Calculated properties

Mn2AuN [R-3m], (11-20) surface, 8.6 Å film; HISS; largest spin moment on one atom 3.704 μB